Simulation summary

[r²SCAN] CaIrSn (space group P-62m): states at the Fermi level per eV per atom of its element (Ca 3d) = 0.24, states at the Fermi level per eV per atom of its element (Ir 5d) = 0.47, states at the Fermi level per eV per atom of its element (Sn 5s) = 0.045, states at the Fermi level per eV per atom of its element (Sn 5p) = 0.57
[r²SCAN] YTi3Bi4 (space group Fmmm) (remark: metallic, and in good metals electrons carry most of the heat): bulk over shear modulus = 1.52, longitudinal sound speed = 3.92 km/s, transverse sound speed = 2.32 km/s, mean sound speed = 2.57 km/s, Debye temperature = 267 K, minimum lattice thermal conductivity = 0.58 W/(m K)